{"formula": "amorphous InGaZnO4 generated with a cooling rate of 3 K/ps", "case": "O atom (of a hydroxyl; neighbours Zn at 1.97 Å (which has 4 O), In at 2.12 Å (6 O); H at 0.971 Å; 0.97 Å from the defect) at interstitial H (charge +1; as a hydroxyl; nearest metals Zn at 2.4 Å, In at 2.7 Å, Zn at 2.9 Å, Ga at 3.0 Å and Zn at 3.0 Å)", "xc": "r2SCAN meta-GGA", "remark": "not checked against measurements; a learned potential made the glass; includes a lasting rearrangement of the glass; without the cell's charged background, about 0.2 eV higher per unit of positive charge; with the core hole its sign may differ", "initial-state O 1s core-level shift (CLS) from the mean O binding energy in the defect-free film [eV]": 0.42, "initial-state contribution to the O 1s binding energy shift, referenced to the same atom with no defect present [eV]": 0.63}